Calculated properties

Compound  Space group  Case  Functional  Remark  Result
CNb  Fm-3m, #225  Cu_Nb  PBEsol on r²SCAN geometries  not checked against measurements; the ideal crystal is unstable in this method  Cu impurity formation energy, referenced to bulk Cu and bulk Nb 4.65 eV
Si3Ti5  P6_3/mcm, #193  Sn_Si, rich limits from the elemental reference phases or the onset of spontaneous vacancy formation, neglecting secondary compound phases  DFT (r2SCAN)  not checked against measurements  defect formation energy of dissolved Sn, Ti-rich chemical potentials, bulk Sn reference -0.76 eV; defect formation energy of dissolved Sn, Si-rich chemical potentials, bulk Sn reference 1.42 eV
a-C:H with 36 at.% H (modeled as C96H54)  -  one He atom, at the minimum-energy site of one simulation cell, centre 2.37 Å from the closest atom of the guest-free glass, closest contact He···H = 2.40 Å  r²SCAN+rVV10  not checked against measurements; the glass is a bond-switching model  E_sol (vs. free gas, < 0 if bound) 0.00 eV; solution-energy zero-point correction ΔE_ZPE 0.03 eV
CTi  Fm-3m, #225  Co_Ti  RPBE on r²SCAN geometries  not checked against measurements  Co impurity formation energy, referenced to bulk Co and bulk Ti 4.08 eV
NTi  Fm-3m, #225  one O atom captured by the Ti monovacancy, O neighboring 3 Ti and 4 N, vacancy creation included, reference states: O2(g) for added O, elemental titanium for removed Ti  PBEsol on rescaled r²SCAN geometries  not checked against measurements  dissolution energy neglecting zero-point vibrations 5.00 eV; solution energy with zero-point vibrational energy (ZPVE) evaluated at the r2SCAN level 5.06 eV
Al2Cu  I4/mcm, #140  one S atom captured by the Cu monovacancy, S adjacent to 5 Al and 1 Cu, one Al_Cu antisite formed by Al vacating its own site, E_f(vacancy) included, S source: H2S (releasing H2), reference state for removed Cu: pure element  PBEsol on rescaled r²SCAN geometries  not checked against measurements  dissolution energy neglecting zero-point vibrations 1.19 eV; solution energy with zero-point vibrational energy (ZPVE) evaluated at the r2SCAN level 1.10 eV
amorphous TiO2  -  one He atom, at one cell's lowest site, centred 2.41 Å from the nearest atom of the undisturbed glass, closest contact He to O 2.46 Å  rev-vdW-DF2 on r²SCAN+rVV10 geometries  not checked against measurements; a learned potential made the glass  E_sol (vs. free gas, < 0 if bound) 0.16 eV
a-SiO2  -  one HCl molecule, at the minimum-energy site of one simulation cell, centre 3.11 Å from the closest atom of the guest-free glass, closest contact H···O = 1.85 Å  r²SCAN on r²SCAN+rVV10 geometries  not checked against measurements; a learned potential made the glass  E_sol (vs. free gas, < 0 if bound) -0.16 eV
a-SiOC (9 at.% C, H-free, Si42C10O64 supercell)  -  one He atom, at the minimum-energy site of one simulation cell, centre 3.01 Å from the closest atom of the guest-free glass, closest contact He···O = 3.01 Å  rev-vdW-DF2 on r²SCAN+rVV10 geometries  not checked against measurements; the glass is a bond-switching model  E_sol (vs. free gas, < 0 if bound) -0.06 eV
CHf  Fm-3m, #225  Cu_Hf  PBEsol on r²SCAN geometries  not checked against measurements  Cu impurity formation energy, referenced to bulk Cu and bulk Hf 7.20 eV
TiSi2  Fddd  interstitial Pd  DFT (r2SCAN)  not checked against measurements  E_sol(Pd) vs. bulk Pd 1.98 eV
one Ga interstitial in carbon-doped oxide (SiCOH) with one in four bridges being CH2  -  q = 0, average of the lowest-energy sites of the cells  r²SCAN+rVV10 on r²SCAN geometries  not checked against measurements; the glass is a bond-switching model  incorporation energy with respect to bulk Ga 2.41 eV; dissolution energy with respect to a free Ga atom -0.62 eV
CNTi2  I4_1/amd, #141  Co_i, alloy with ordered site occupancies  optB86b-vdW on r²SCAN geometries  not checked against measurements  E_sol(Co) vs. bulk Co 5.31 eV
Cu  Fm-3m, #225  Li_Cu  PBEsol on r²SCAN geometries  not checked against measurements  E_sol(Li) vs. bulk Li -0.08 eV
single interstitial Ru atom in a-HfO2  -  charge state q = +3, electron chemical potential at midgap, average over the cells' most stable sites  HSE06 on r²SCAN geometries  not checked against measurements; a learned potential made the glass  dissolution energy with respect to a free Ru atom -2.83 eV
an extra Al atom in amorphous TeO2  -  charge +3, Fermi level at mid-gap, mean over cells' lowest sites  DFT (r2SCAN)  not checked against measurements; a learned potential made the glass  incorporation energy with respect to bulk Al -5.31 eV; dissolution energy with respect to a free Al atom -8.89 eV
AlOs  Pm-3m, #221  one F atom captured by the Os monovacancy, fluorine absorbed from gaseous F2 at a site bordered by 2 Al, counting the cost of creating the vacancy by moving one Os to its elemental phase  r²SCAN+rVV10 on rescaled r²SCAN geometries  not checked against measurements  dissolution energy neglecting zero-point vibrations -0.54 eV; solution energy with zero-point vibrational energy (ZPVE) evaluated at the r2SCAN level -0.54 eV
Ru  P63/mmc  Ti on Ru's site  optB86b-vdW on r²SCAN geometries  not checked against measurements  E_sol(Ti) vs. bulk Ti -1.10 eV
Si2Ta  P6_222, #180  Na_Si, rich limits from the elemental reference phases or the onset of spontaneous vacancy formation, neglecting secondary compound phases  RPBE on r²SCAN geometries  not checked against measurements  defect formation energy of dissolved Na, Ta-rich chemical potentials, bulk Na reference 2.46 eV; defect formation energy of dissolved Na, Si-rich chemical potentials, bulk Na reference 3.12 eV
Si2W  I4/mmm, #139  Ru_Si  optB86b-vdW on r²SCAN geometries  not checked against measurements; may not be converged with the cell's size  Ru impurity formation energy, referenced to bulk Ru and bulk Si 2.94 eV
amorphous Al2O3  -  one H2 molecule, at one cell's lowest site, centred 2.56 Å from the nearest atom of the undisturbed glass, closest contact H to O 2.28 Å  r²SCAN+rVV10  not checked against measurements; a learned potential made the glass  E_sol (vs. free gas, < 0 if bound) 0.08 eV; solution-energy zero-point correction ΔE_ZPE 0.13 eV
Al3Sc  Pm-3m  Zn on Al's site, rich limits set by the pure elements or spontaneous vacancies, ignoring other compounds  RPBE on r²SCAN geometries  not checked against measurements  defect formation energy of dissolved Zn, Al-rich chemical potentials, bulk Zn reference 0.03 eV; defect formation energy of dissolved Zn, Sc-rich chemical potentials, bulk Zn reference -0.55 eV
interstitial Ga in organosilicate glass (SiCOH) with a methyl-to-Si ratio of 1  -  charge state q = +1, electron chemical potential at midgap, average over the cells' most stable sites  PBEsol on r²SCAN geometries  not checked against measurements; the glass is a bond-switching model  incorporation energy with respect to bulk Ga 1.57 eV; dissolution energy with respect to a free Ga atom -1.50 eV
hydrogenated amorphous silicon, with 10% H (modelled as H12Si108)  -  one NO molecule, at one cell's lowest site, centred 2.22 Å from the nearest atom of the undisturbed glass, closest contact N to H 2.40 Å  r²SCAN+rVV10  not checked against measurements; a learned potential made the glass; the search can miss sites where the gas takes an electron or reacts; for the intact gas, which may also react with the glass  E_sol (vs. free gas, < 0 if bound) -0.13 eV; solution-energy zero-point correction ΔE_ZPE 0.03 eV